{"formula": "orthorhombic CaIrAl2", "sg": "Pnma", "xc": "DFT-r2SCAN", "real dielectric function ε_1(633 nm)": 2.7, "dielectric loss factor ε″ at 633 nm wavelength": 17}
{"formula": "orthorhombic Ca2Zn5Ga", "sg": "Cmcm", "xc": "DFT-r2SCAN", "real dielectric function ε_1(633 nm)": -12, "dielectric loss factor ε″ at 633 nm wavelength": 14}
{"formula": "monoclinic Mg8Pd2Cu", "sg": "C2/m", "xc": "DFT-r2SCAN", "real dielectric function ε_1(633 nm)": -20, "dielectric loss factor ε″ at 633 nm wavelength": 13}
{"formula": "monoclinic Sr2Ag3In", "sg": "Cm", "xc": "DFT-r2SCAN", "real dielectric function ε_1(633 nm)": -8.0, "dielectric loss factor ε″ at 633 nm wavelength": 15}